Computed values

Ni atom inserted into amorphous Al$_{2}$SiO$_{5}$, charge 0, mean over cells' lowest sites / DD-PBE0 on r2SCAN geometries (remark: not checked against measurements; a learned potential made the glass; an electronic state is unsure) / solution energy (against a free Ni atom) -0.69 eV
interstitial Pb atom in organosilicate glass (SiCOH) with 25% CH$_{2}$ bridges, charge 0, mean over cells' lowest sites / HSE06 on r2SCAN geometries (remark: not checked against measurements; the glass is a bond-switching model) / solution energy (against a free Pb atom) -0.56 eV
single Co impurity atom in a bond-switched amorphous SiO$_{2}$ network at ordinary density, charge +2, Fermi level at mid-gap, mean over cells' lowest sites / PBEsol on r2SCAN geometries (remark: not checked against measurements; the glass is a bond-switching model) / solution energy (against bulk Co) 4.94 eV / solution energy (against a free Co atom) -0.88 eV
WN in Pm-3m, Ar trapped at a vacancy of N, Ar next to 4 W and 8 N, including the vacancy's formation, Ar taken from Ar gas, removed N referred to the pure element / r2SCAN (remark: not checked against measurements) / solution energy (without zero-point energy) 8.65 eV / solution energy (with zero-point energy) 8.70 eV
nickel monosilicide in Pnma, P interstitial (P$_{\mathrm{i}}$), most stable site, P taken from PH3 with release of H2 / RPBE on rescaled r2SCAN geometries (remark: not checked against measurements; the lowest interstitial has a host atom off its site, which may take a high barrier to reach; in the undisturbed crystal it would dissolve less, bind to vacancies much more strongly and perhaps move faster) / solution energy (without zero-point energy) 2.68 eV / solution energy (with zero-point energy from r2SCAN) 2.51 eV
AlIr in Pm$\bar{3}$m, substitutional Co impurity at the Al site (Co$_{\mathrm{Al}}$) / RPBE on r2SCAN geometries (remark: not checked against measurements) / solution energy (against bulk Co and bulk Al) 1.79 eV
titanium carbosilicide in P6$_{3}$/mmc, substitutional Y impurity at the Ti site (Y$_{\mathrm{Ti}}$), the lowest of the inequivalent sites / r2SCAN (remark: not checked against measurements) / solution energy (against bulk Y and bulk Ti) 1.65 eV
gold in Fm$\bar{3}$m, C interstitial (C$_{\mathrm{i}}$), most stable site, C next to 4 Au, C taken from CH4 with release of H2 / PBEsol on rescaled r2SCAN geometries (remark: the same calculation in r2SCAN missed its lab check on heats of solution) / solution energy (without zero-point energy) 5.41 eV / solution energy (with zero-point energy from r2SCAN) 4.86 eV
AlTiN$_{2}$ in I4$_{1}$/amd, Ga interstitial (Ga$_{\mathrm{i}}$), an ordered alloy / r2SCAN (remark: not checked against measurements; a lower, disordered structure isn't counted) / solution energy (against bulk Ga) 11.20 eV
titanium(IV) carbide in Fm$\bar{3}$m, substitutional Be impurity at the Ti site (Be$_{\mathrm{Ti}}$), rich limits set by the pure elements or spontaneous vacancies, ignoring other compounds / RPBE on r2SCAN geometries (remark: not checked against measurements) / solution energy (Ti-rich, Be from bulk Be) 3.37 eV / solution energy (C-rich, Be from bulk Be) 2.87 eV
B atom inserted into amorphous Ru$_{50}$Zr$_{50}$, relaxed from the largest voids, mean over sites / PBEsol on r2SCAN geometries (remark: not checked against measurements; a learned potential made the glass) / solution energy (against bulk B) -0.81 eV / solution energy at the easiest hop's saddle (against bulk B) -0.05 eV
molybdenum monocarbide in P$\bar{6}$m2, substitutional Rh impurity at the Mo site (Rh$_{\mathrm{Mo}}$) / RPBE on r2SCAN geometries (remark: not checked against measurements) / solution energy (against bulk Rh and bulk Mo) 1.74 eV
Mo2C in Pbcn, Ge on C's site, rich limits set by the pure elements or spontaneous vacancies, ignoring other compounds / optB86b-vdW on r2SCAN geometries (remark: not checked against measurements) / solution energy (Mo-rich, Ge from bulk Ge) 3.72 eV / solution energy (C-rich, Ge from bulk Ge) 4.28 eV
AlMo$_{3}$ in Pm$\bar{3}$n, substitutional Ca impurity at the Mo site (Ca$_{\mathrm{Mo}}$) / optB86b-vdW on r2SCAN geometries (remark: not checked against measurements) / solution energy (against bulk Ca and bulk Mo) 3.06 eV
Al atom inserted into amorphous As$_{2}$Se$_{3}$, charge +3, Fermi level at mid-gap, mean over cells' lowest sites / r2SCAN (remark: not checked against measurements; a learned potential made the glass; the guest binds to a flaw of the glass in some cells) / solution energy (against bulk Al) -0.12 eV / solution energy (against a free Al atom) -3.71 eV
ZrB2 in P6/mmm, Ga on B's site / PBEsol on r2SCAN geometries (remark: not checked against measurements; may not be converged with the cell's size) / solution energy (against bulk Ga and bulk B) 2.85 eV
TaTiN$_{2}$ in I4$_{1}$/amd, H at a vacancy trap on the N sublattice, H next to 3 Ti and 3 Ta, including the vacancy's formation, H taken from H2 gas, removed N referred to the pure element / r2SCAN+rVV10 on rescaled r2SCAN geometries (remark: not checked against measurements; the real crystal is probably full of vacancies, unlike this ideal one) / solution energy (without zero-point energy) 1.53 eV / solution energy (with zero-point energy from r2SCAN) 1.58 eV
K atom inserted into amorphous Ru$_{50}$Ti$_{50}$, relaxed from the largest voids, mean over sites / PBEsol on r2SCAN geometries (remark: not checked against measurements; a learned potential made the glass; the glass settled further at some sites) / solution energy (against bulk K) 4.10 eV / solution energy at the easiest hop's saddle (against bulk K) 5.14 eV
elemental tantalum in P4$_{2}$/mnm, Ag interstitial (Ag$_{\mathrm{i}}$) / RPBE on r2SCAN geometries (remark: not checked against measurements) / solution energy (against bulk Ag) 4.29 eV
titanium disilicide in Cmcm, Rh interstitial (Rh$_{\mathrm{i}}$) / PBEsol on r2SCAN geometries (remark: not checked against measurements) / solution energy (against bulk Rh) 0.60 eV
dipalladium silicide in P$\bar{6}$2m, substitutional Y impurity at the Si site (Y$_{\mathrm{Si}}$), the lowest of the inequivalent sites, rich limits set by the pure elements or spontaneous vacancies, ignoring other compounds / RPBE on r2SCAN geometries (remark: not checked against measurements) / solution energy (Pd-rich, Y from bulk Y) -1.93 eV / solution energy (Si-rich, Y from bulk Y) 0.05 eV
added Ru atom in a-SiCN:H (H content 21 at.%), charge 0, mean over cells' lowest sites / r2SCAN (remark: not checked against measurements; the glass is a bond-switching model; charge or spin leaves the guest in some cells; an electronic state is unsure; the guest binds to a flaw of the glass in some cells; the glass settled further in some cells) / solution energy (against bulk Ru) 0.11 eV
platinum dialuminide in Fm$\bar{3}$m, B interstitial (B$_{\mathrm{i}}$), most stable site, B takes a site of Pt and pushes that atom out, B next to 8 Al, host Pt displaced off the lattice sites, B taken from B2H6 with release of H2 / RPBE on rescaled r2SCAN geometries (remark: not checked against measurements; the lowest interstitial has a host atom off its site, which may take a high barrier to reach; in the undisturbed crystal it would dissolve less, bind to vacancies much more strongly and perhaps move faster) / solution energy (without zero-point energy) 1.64 eV / solution energy (with zero-point energy from r2SCAN) 1.28 eV
zirconium in P6$_{3}$/mmc, B–vacancy complex, B next to 6 Zr, including the vacancy's formation, B taken from B2H6 with release of H2 / r2SCAN (remark: not checked against measurements; a site further from the vacancy may bind it more) / solution energy (without zero-point energy) 1.82 eV / solution energy (with zero-point energy) 1.48 eV
titanium trialuminide in I4/mmm, substitutional Sb impurity at the Al site (Sb$_{\mathrm{Al}}$), the lowest of the inequivalent sites / r2SCAN (remark: not checked against measurements) / solution energy (against bulk Sb and bulk Al) 0.32 eV
ditantalum carbide in P$\bar{3}$m1, substitutional Be impurity at the C site (Be$_{\mathrm{C}}$), rich limits set by the pure elements or spontaneous vacancies, ignoring other compounds / RPBE on r2SCAN geometries (remark: not checked against measurements) / solution energy (Ta-rich, Be from bulk Be) 1.32 eV / solution energy (C-rich, Be from bulk Be) 3.30 eV
amorphous ZnSnO3, one H2 molecule, at one cell's lowest site, centred 2.29 Å from the nearest atom of the undisturbed glass, closest contact H to O 2.16 Å / r2SCAN on r2SCAN+rVV10 geometries (remark: not checked against measurements; a learned potential made the glass; for the intact gas, which may also react with the glass; a lower site may be missing) / solution energy (from the free gas, negative if bound) 0.50 eV
Al$_{3}$Ru$_{2}$ in I4/mmm, C interstitial (C$_{\mathrm{i}}$), most stable site, C next to 2 Al and 4 Ru, C taken from CH4 with release of H2 / r2SCAN+rVV10 on rescaled r2SCAN geometries (remark: not checked against measurements) / solution energy (without zero-point energy) 2.98 eV / solution energy (with zero-point energy from r2SCAN) 2.43 eV
columbium in Im$\bar{3}$m, substitutional Os dopant (Os$_{\mathrm{Nb}}$) / r2SCAN (remark: not checked against measurements) / solution energy (against bulk Os) -1.27 eV
Al3Sc in Pm-3m, Os on Sc's site / PBEsol on r2SCAN geometries (remark: not checked against measurements) / solution energy (against bulk Os and bulk Sc) 2.47 eV
Hf atom inserted into amorphous Ni$_{50}$Zr$_{50}$, relaxed from the largest voids, mean over sites / r2SCAN (remark: not checked against measurements; a learned potential made the glass) / solution energy (against bulk Hf) 0.27 eV
an extra P atom in amorphous Ni50Zr50, relaxed from the largest voids, mean over sites / r2SCAN (remark: not checked against measurements; a learned potential made the glass) / solution energy (against bulk P) -2.44 eV / solution energy at the easiest hop's saddle (against bulk P) -1.54 eV